First-principles data

Within LAK on r2SCAN geometries, an In atom (bonded to 5 O; 3.76 Å from the defect) at an O vacancy holding one H (charge -1; as H on metal; the missing O was bonded to 2 In and 2 Zn; nearest metals Zn at 1.5 Å, Zn at 2.1 Å, In at 2.5 Å, In at 2.5 Å and In at 2.9 Å) in amorphous In-Ga-Zn oxide (In:Ga:Zn = 2:1:1) (remark: such values missed their lab check, which had only other elements; a learned potential made the glass; it may ionize in a larger cell; metals trap two of the electrons, and in HSE06 such forms are almost never as stable as charge +1; includes a lasting rearrangement of the glass) is found to have a quadrupole coupling C_Q of ¹¹⁵In of 241 MHz. An In atom (bonded to 6 O at 2.17 to 2.34 Å) in amorphous indium gallium oxide with an atomic In:Ga ratio of 3:1 (undefected host, quenched structure no. 2) was studied in r2SCAN with semicore states (remark: such values missed their lab check, which had only other elements; a learned potential made the glass), where its quadrupole coupling C_Q of ¹¹⁵In equals -66 MHz. Within r²SCAN, an In atom (bonded to 6 O; to 5 O without the defect; 2.77 Å from the defect) at interstitial H (charge -1; as a hydroxyl; nearest metals In at 2.7 Å, In at 2.8 Å, In at 2.9 Å, Ga at 2.9 Å and Zn at 3.1 Å) in amorphous phase of In-Ga-Zn-O with 3:1:1 cation stoichiometry (remark: such values missed their lab check, which had only other elements; a learned potential made the glass; it may ionize in a larger cell; metals trap two of the electrons, and in HSE06 such forms are almost never as stable as charge +1; includes a lasting rearrangement of the glass) is found to have a quadrupole coupling C_Q of ¹¹⁵In of -174 MHz and a field-gradient asymmetry η of 0.54. An In atom (bonded to 6 O at 2.08 to 2.47 Å) in low-density amorphous InGaZnO4 (5.53 g/cm³) (undefected host, quenched structure no. 1) was studied in r²SCAN (remark: such values missed their lab check, which had only other elements; a learned potential made the glass), where its quadrupole coupling C_Q of ¹¹⁵In equals 179 MHz and its field-gradient asymmetry η equals 0.77. Within HSE06 on r2SCAN geometries, an In atom (bonded to 6 O at 2.05 to 2.64 Å) in amorphous phase of In-Ga-Zn-O with 4:1:1 cation stoichiometry (undefected host, quenched structure no. 4) (remark: such values missed their lab check, which had only other elements; a learned potential made the glass) is found to have a quadrupole coupling C_Q of ¹¹⁵In of 248 MHz. Within r²SCAN, an In atom (bonded to 6 O at 2.05 to 2.28 Å) in amorphous phase of In-Ga-Zn-O with 10:1:1 cation stoichiometry (undefected host, quenched structure no. 3) (remark: such values missed their lab check, which had only other elements; a learned potential made the glass) is found to have a quadrupole coupling C_Q of ¹¹⁵In of -245 MHz and a field-gradient asymmetry η of 0.16. Within r2SCAN with semicore states, an In atom (bonded to 5 O at 2.09 to 2.18 Å) in amorphous In-Ga-Zn oxide (In:Ga:Zn = 4:2:3) (defect-free, quenched sample 3) (remark: such values missed their lab check, which had only other elements; a learned potential made the glass) is found to have a quadrupole coupling C_Q of ¹¹⁵In of 254 MHz. Within LAK on r2SCAN geometries, an In atom (bonded to 7 O; to 6 O without the defect; 2.63 Å from the defect) at interstitial H (charge -1; as a hydroxyl; nearest metals Ga at 2.5 Å, Ga at 2.6 Å, Ga at 2.6 Å, Ga at 2.6 Å and In at 2.6 Å) in amorphous phase of In-Ga-Zn-O with 1:2:1 cation stoichiometry (remark: such values missed their lab check, which had only other elements; a learned potential made the glass; metals trap two of the electrons, and in HSE06 such forms are almost never as stable as charge +1) is found to have a quadrupole coupling C_Q of ¹¹⁵In of 238 MHz. An In atom (bonded to 5 O; 3.74 Å from the defect) at an O vacancy holding two H (charge 0; as two H on metals; the missing O was bonded to 2 In and 2 Zn; nearest metals In at 2.1 Å, Zn at 2.2 Å, Zn at 2.3 Å, In at 2.3 Å and Zn at 3.3 Å) in amorphous In-Zn oxide (In:Zn = 2:1) was studied in r²SCAN (remark: such values missed their lab check, which had only other elements; a learned potential made the glass), where its quadrupole coupling C_Q of ¹¹⁵In equals 202 MHz and its field-gradient asymmetry η equals 0.54. Within r²SCAN, an In atom (bonded to 6 O; 2.72 Å from the defect) at interstitial H (charge -1; as a hydroxyl; nearest metals Ga at 2.5 Å, In at 2.6 Å, Ga at 2.7 Å, In at 2.7 Å and In at 3.5 Å) in amorphous In-Ga oxide (In:Ga = 1:2) (remark: such values missed their lab check, which had only other elements; a learned potential made the glass; metals trap two of the electrons, and in HSE06 such forms are almost never as stable as charge +1; includes a lasting rearrangement of the glass) is found to have a quadrupole coupling C_Q of ¹¹⁵In of -174 MHz and a field-gradient asymmetry η of 0.88. An In atom (bonded to 6 O; 3.55 Å from the defect) at an O vacancy (charge +2; the missing O was bonded to 1 In and 2 Ga; nearest metals Ga at 2.2 Å, In at 2.6 Å, Ga at 3.0 Å, Zn at 3.4 Å and In at 3.5 Å) in amorphous In-Ga-Zn oxide (In:Ga:Zn = 1:3:2) was studied in LAK on r2SCAN geometries (remark: such values missed their lab check, which had only other elements; a learned potential made the glass; includes a lasting rearrangement of the glass), where its quadrupole coupling C_Q of ¹¹⁵In equals 124 MHz. Within HSE06 on r2SCAN geometries, an In atom (bonded to 6 O at 2.13 to 2.26 Å) in In2O3 in the amorphous phase (undefected host, quenched structure no. 4) (remark: such values missed their lab check, which had only other elements; a learned potential made the glass) is found to have a quadrupole coupling C_Q of ¹¹⁵In of 124 MHz. Within LAK on r2SCAN geometries, an In atom (bonded to 5 O; 3.82 Å from the defect) at interstitial H (charge +1; as a hydroxyl; nearest metals Ga at 2.4 Å, Zn at 2.5 Å, Zn at 2.6 Å, Zn at 3.1 Å and Ga at 3.2 Å) in amorphous phase of In-Ga-Zn-O with 5:1:3 cation stoichiometry (remark: such values missed their lab check, which had only other elements; a learned potential made the glass; includes a lasting rearrangement of the glass; the sign means little, as η is near 1) is found to have a quadrupole coupling C_Q of ¹¹⁵In of 142 MHz. Within r²SCAN, an In atom (bonded to 4 O; to 5 O without the defect; 2.59 Å from the defect) at an O vacancy holding one H (charge +1; as H on metal; the missing O was bonded to 3 In and 1 Zn; nearest metals Zn at 1.8 Å, In at 2.2 Å, In at 2.4 Å, In at 2.6 Å and In at 3.2 Å) in amorphous phase of In-Ga-Zn-O with 2:1:2 cation stoichiometry (remark: such values missed their lab check, which had only other elements; a learned potential made the glass; the sign means little, as η is near 1) is found to have a quadrupole coupling C_Q of ¹¹⁵In of 235 MHz and a field-gradient asymmetry η of 0.90. Within LAK on r2SCAN geometries, an In atom (bonded to 6 O; 3.81 Å from the defect) at an O vacancy (charge +2; the missing O was bonded to 2 Ga and 1 Zn; nearest metals Ga at 1.8 Å, Zn at 2.0 Å, Ga at 2.7 Å, Zn at 3.0 Å and Zn at 3.5 Å) in amorphous phase of In-Ga-Zn-O with 1:3:6 cation stoichiometry (remark: such values missed their lab check, which had only other elements; a learned potential made the glass; includes a lasting rearrangement of the glass) is found to have a quadrupole coupling C_Q of ¹¹⁵In of -184 MHz. Within LAK on r2SCAN geometries, an In atom (bonded to 6 O; 2.62 Å from the defect) at interstitial H (charge -1; as H on metal; nearest metals Zn at 1.7 Å, Ga at 1.8 Å, In at 2.6 Å, Ga at 3.2 Å and Zn at 3.2 Å) in amorphous In-Ga-Zn oxide (In:Ga:Zn = 3:1:2) (remark: such values missed their lab check, which had only other elements; a learned potential made the glass; usually not the lowest form at this charge) is found to have a quadrupole coupling C_Q of ¹¹⁵In of -195 MHz.